Compound & Space group & Theory & Result \\
\hline
MgSiF$_6$·6H$_2$O & P2$_1$/c, No. 14 & r2SCAN+rVV10 & mean Bader charge (Mg) 1.78 e; mean Bader charge (H) 0.64 e; mean Bader charge (Si) 3.41 e; mean Bader charge (O) -1.29 e; mean Bader charge (F) -0.86 e \\
CdHgAgY & F$\bar{4}$3m, No. 216 & r²SCAN & interband ε2 (3 eV) 11; interband ε2 (5 eV) 7.0 \\